Calculated properties

The reaction HBr(g) → Br(surface) + 1/2 H2(g) on initially clean GaAs(110) after adsorption of 3.0 Br atoms per nm² (1.35 nm² surface cell) was studied in HSE06//r2SCAN+rVV10 (remark: r2SCAN+rVV10 missed its lab check on metals; a rebuilt layer, which a real surface needn't reach), where its cumulative average reaction energy up to this coverage, starting from zero equals -0.95 eV.
Within BEEF-vdW on rev-vdW-DF2 geometries, an ordered monolayer of the phosphonic acid C4H11O3P (R-PO(OH)2 → RPO3H* + ½ H2, R = butyl) on bare Ru(10-10) (remark: not checked against measurements; a small difference, which magnifies errors) is found to have a reaction energy per additional molecule as coverage goes from 3.49 to 4.36 nm⁻² (negative if favourable) of -2.4 eV.
The band of the O-H stretch of OH bonded to Hf (one mode per cell) at the reacting site before the step O-H* + InMe3 → O-InMe2* + CH4 on hydroxylated m-HfO2(-111) surface (OH coverage: 2.3 nm⁻² terminal, 2.3 nm⁻² bridging) (cell area 1.3 nm²) was studied in r2SCAN+rVV10 (remark: such values missed their lab check in r2SCAN+rVV10), where its wave number (harmonic) equals 3809 cm-1, its fundamental frequency in the Morse oscillator model equals 3623 cm-1 and its harmonic wavenumber ν̃ of the deuterated analogue (D instead of H) equals 2772 cm-1.
A W atom (bonded to 4 N, and to Ni of the surface) of intact adsorbed W(NtBu)2(NMe2)2 on clean NiSi(010) slab (Miller indices referred to the Pnma cell with b shortest) (θ = 0.44 nm⁻²) was studied in r2SCAN ΔSCF on r2SCAN+rVV10 geometries (remark: its lab check passed, but had no case like this; the thin slab distorts; the surface is metastable, as it has a lower form; partly dissociated, with a bond stretched by over 18%; its calibration, in a metal, may not carry over; less sure for a transition metal in a compound), where its W 4f7/2 binding energy (referenced to the Fermi level, calibrated to one measured line) equals 32.49 eV.
Within r2SCAN, a Zn atom (bonded to 4 O; 3.93 Å from the defect) at interstitial H (charge -1; as a hydroxyl; nearest metals Zn at 2.3 Å, Ga at 2.4 Å, Ga at 2.5 Å, Ga at 2.7 Å and Ga at 2.8 Å) in amorphous gallium zinc oxide with an atomic Ga:Zn ratio of 2:1 (remark: such values missed their lab check; a learned potential made the glass; metals trap two of the electrons; includes a lasting rearrangement of the glass) is found to have a ⁶⁷Zn NQCC (C_Q) of 34.6 MHz and a quadrupolar asymmetry parameter ηQ of 0.60.
the reaction AlH3(N(CH3)3)* → AlH2(N(CH3)3)* + H* on Al-terminated γ-TiAl(110) precovered with 6.6 I per nm² (surface cell area 1.37 nm²) was studied in optB88-vdW//rev-vdW-DF2 (remark: the same calculation in rev-vdW-DF2 missed its lab check on clean surfaces' barriers; the surface itself rearranges; the layer rearranges into a higher form than its reference, and a lower one may exist; may include a further rebuilding of the surface; no saddle was found on the path; it binds differently on the clean surface; the top lies below the separated reactants or products), where its E_top − E_top(clean surface) for the proposed reaction path, both vs. gas phase equals 0.73 eV.
Within HSE06, an O atom (bonded to 2 Si at 1.63 to 1.64 Å with an angle of 149°; 2.0 Å from the defect's centre; at the Si/SiO2 interface at the channel's upper face) at a Si dangling bond (backed by two Si and one O) with added F (charge 0; 0.1 Å into the amorphous SiO2 from the Si/SiO2 interface at the channel's upper face) in a stack of HfO2/SiO2 on Si(001) (model 2) (remark: one small model of the interface) is found to have a ground-state IAO charge of O of -0.90 e.
The reaction C3H8(g) → CH(CH3)2* + H* (dissociative adsorption; CH(CH3)2 goes to the Al atom and H to the N atom) at two top atoms that face each other across a trough (bare Al and bare N) on clean AlN(10-10) (1.23 nm² cell) was studied in RPBE//r2SCAN+rVV10 (remark: not checked against measurements), where its reactant adsorption energy (negative if bound) equals 0.13 eV and its ΔE from reactants at infinite separation to product equals -0.23 eV.
Within HSE06 on r2SCAN geometries, an O atom (bonded to 1 In, 2 Ga and 1 Zn; 3.41 Å from the defect) at an O vacancy (charge 0; the missing O was bonded to 1 In, 1 Ga and 2 Zn; nearest metals Ga at 1.3 Å, Zn at 1.8 Å, Zn at 1.9 Å, In at 2.4 Å and In at 3.3 Å) in amorphous multicomponent oxide with In, Ga and Zn cations in a mole ratio of 2:3:1 (remark: such values missed their lab check; a learned potential made the glass; the sign means little, as η is near 1) is found to have a ¹⁷O quadrupolar coupling constant C_Q of 2.97 MHz.
The etch step Cl2(g) → Cl (on 1 As) + Cl (on 1 In) (Cl2 breaking its Cl-Cl bond) on pristine InAs(110) (1.57 nm² surface cell) was studied in r2SCAN+rVV10, where its shift in the cell's outward dipole moment in the adsorbed-product state, referenced to the surface before the step equals -0.42 e Å.
Within r2SCAN ΔSCF on HSE06 geometries, an O atom (bonded to 2 Al at 1.74 Å and 1 In at 2.17 Å; 3.9 Å from the defect's centre; 1.3 Å into the amorphous Al2O3 from the interface) at a Ga dangling bond (backed by two As and one O) with added Cl (charge 0; 0.1 Å into the In0.5Ga0.5As from the interface) in a stack of Al2O3/In0.5Ga0.5As(001) stack (cation-terminated substrate) (remark: atoms' shifts narrowly missed their lab check; one small model of the interface; the alloy is an ordered stand-in) is found to have a ΔEB(O 1s) referenced to the average line position inside the a-Al2O3 layer without the defect of -0.76 eV.
tetragonal P42/nmc HfO2 with Ba substituting 6.25% of the cation sites and charge-compensating vacancies on 3.12% of the O sites (epitaxially strained to the (111) plane of the polar phase at 0% biaxial strain, in its own lowest-energy orientation, single Hf30Ba2O62 SQS) was studied in r2SCAN (remark: not checked against measurements; the tetragonal cell is distorted, and is tetragonal only on average), where its shortest lattice parameter of the pseudocubic cell equals 5.099 Å, its intermediate axis length of the pseudocubic unit cell equals 5.167 Å and its length of the longest pseudocubic cell edge equals 5.201 Å.
Vacancy-assisted tin migration in TaSi2 (tantalum disilicide) (P6222, No. 180) (replacing silicon, with a silicon-site vacancy as its partner) was studied in RPBE on r2SCAN geometries (remark: the same calculation in r2SCAN missed its lab check), where its activation energy of diffusion at a fixed vacancy concentration equals 0.54 eV.
Within harmonic transition-state theory on r2SCAN+rVV10//rev-vdW-DF2, the reaction Hf(N(CH3)2)3(NH3)* → Hf(N(CH3)2)3(NH2)* + H* on Hf/N-terminated HfN(100) (remark: the same calculation in rev-vdW-DF2 missed its lab check on barriers; the barrier may be too low, as DFT didn't follow the whole path) is found to have a base-10 logarithm of the forward reaction rate constant in s⁻¹ at 200 °C of 10.6, a base-10 logarithm of the forward reaction rate constant in s⁻¹ at 300 °C of 10.8, a base-10 logarithm of the forward reaction rate constant in s⁻¹ at 400 °C of 11.0 and a log10 of the reverse rate constant in s⁻¹ at 300 °C, per site at unit coverages of -8.9.
substitutional Rh at a lattice site 2.3 Å below the stepped Mo(321) surface was studied in RPBE on rescaled rev-vdW-DF2 geometries (remark: the same calculation in rev-vdW-DF2 missed its lab check on pure metals), where its reaction energy ΔE for host + Rh(s) → Rh-substituted host + Mo(s) equals 0.82 eV and its segregation energy relative to the equivalent site 4.0 Å below the surface (negative if this site is favored) equals 0.36 eV.
Al(CH3)Cp adsorbed on Al-terminated Ni2Al3(10-11) was studied in rev-vdW-DF2, where its shortest adsorbate-surface Al-Al bond length equals 2.59 Å, its d_min(C–Al), adsorbate C to surface Al equals 2.06 Å, its largest Al-C bond length inside the adsorbate equals 2.21 Å and its r_max(C–C), adsorbate-internal bonds equals 1.56 Å.
The aluminum–potassium complex (Al_Si–K_i) in α-quartz silicon dioxide (charge +1, spin 1/2, about C1 symmetry, nucleus: Si with 4 O at 1.60 to 1.63 Å, 3.47 Å from the atom with the most spin) was studied in PBEsol on HSE06 geometries (remark: HSE06, which gave the structure, may spread the hole too far), where its Voronoi spin population of the atom equals 0.000 electrons.
H interstitial in 3:1:2 (In:Si:Zn) amorphous In-Si-Zn oxide (model 4 (145 atoms/cell), Fermi level at EC, reservoir ½H2) was studied in HISS (remark: a learned potential made the glass; not checked against measurements; includes a lasting rearrangement of the glass), where its minimum formation energy across sites in the -1 charge state (O–H configuration with two electrons trapped nearby) equals -0.30 eV.
Within PBE0-D3(BJ)/SMD//B3LYP-D4, the HCl-assisted oxidation by H2O2 in water of the Si-Ge bond in a SiH(GeH3)2-GeH3 cluster representing SiGe (+3 explicit H2O, [preassociated etchant] = 1 M, one-step oxidation) (remark: this method missed its lab check; another saddle is lower in this method; ωB97M-V's barriers for Ge and SiGe are far above those from measured etch rates) is found to have a ΔG‡ at 25 °C (maximum rise in G from the reactants or any prior minimum) of 133.4 kJ mol⁻¹ and a base-10 logarithm of the per-bond Eyring rate in s⁻¹ at 25 °C and a pre-associated etchant concentration of 1 mol L⁻¹ of -10.6.
Within r2SCAN, Te on Si's site near the interface of pseudomorphic Si0.75Ge0.25 on Si(001) (depth 2.0 Å in Si (interface 1), site coordinated by 4 Si) (remark: one site in one model; the same calculation in HSE06 missed its lab check) is found to have an E(+2/+1) − EV, with EV of Si0.75Ge0.25 of 0.19 eV and an E(+1/0) − EV, with EV of Si0.75Ge0.25 of 0.43 eV.
Within rev-vdW-DF2//r2SCAN+rVV10, the etch step (*Ge)(*GeH)GeCl2 + HCl(g) → (*Ge)GeCl3 + *GeH2 (HCl breaking the Ge-Ge chain bond; once the site has reacted with 1 HCl) on hydrogen-terminated germanium (110) with one Ge-H bond per top-layer atom (1.36 nm² surface cell) (remark: r2SCAN+rVV10 missed its lab check on barriers; a higher saddle may lie on the way; other bonds change too; the saddle covers only a later part of the step; the saddle covers only part of the step) is found to have a back-reaction barrier of 0.98 eV.
A Si atom (bonded to 1 H at 1.46 Å and 3 O at 1.60 to 1.64 Å; bonded to the added H; 1.8 Å into the amorphous SiO2 from the interface) at interstitial H (charge -1; 3.1 Å into the amorphous SiO2 from the interface) in a stack of monoclinic HfO2(001) on amorphous SiO2 was studied in PBEsol ΔSCF on HSE06 geometries (remark: atoms' shifts narrowly missed their lab check; one small model of the interface; the frozen core made Si's shifts 12% too large in test molecules), where its ΔEB(Si 2p) referenced to the average line position inside the a-SiO2 layer without the defect equals -1.22 eV, its Si 2p core-level shift in the initial-state approximation, relative to the average for atoms inside the amorphous SiO2 in the absence of the defect equals -0.84 eV and its Si 2p binding energy shift arising from final-state effects, relative to the average line inside the amorphous SiO2 in the absence of the defect equals -0.38 eV.
Within r2SCAN ΔSCF, an O atom (neighbours Ga at 1.85 Å (which has 4 O), Ga at 1.87 Å (4 O), Ga at 2.01 Å (5 O); 1.96 Å from the defect) at an O vacancy with one H 3.4 Å away (charge +1; as H on metal; the missing O was bonded to 1 In and 3 Ga; the metals nearest to the vacant site are Ga at 1.8 Å, Ga at 2.0 Å, Ga at 2.2 Å, In at 2.7 Å and Ga at 3.3 Å) in amorphous In-Ga oxide (In:Ga = 1:2) (remark: not checked against measurements; a learned potential made the glass; without the cell's charged background, about 0.2 eV higher per unit of positive charge) is found to have a ΔBE(O 1s) relative to the O mean in the defect-free film of 0.70 eV.
an isolated slab with 8 metal-atom layers built from bulk ferroelectric Pca21 ZrO2 in the (011) orientation (polar axis along c, 3 H2O adsorbed on each surface per 38 Å² cell) was studied in LDA on r2SCAN+rVV10 geometries (remark: the same calculation in r2SCAN+rVV10 missed its lab check; includes the effect of the field from its faces' net charge; the bare film is only metastable), where its total-energy change on adsorption per H2O added to the pristine slab (negative if stabilizing) equals -1.697 eV.